DFT results

crystal  space group  system  functional  N(E) within ~0.2 eV of EF [states/eV per atom]
Rh8Ge  #139  +3% equibiaxial strain in (110)  HISS  0.783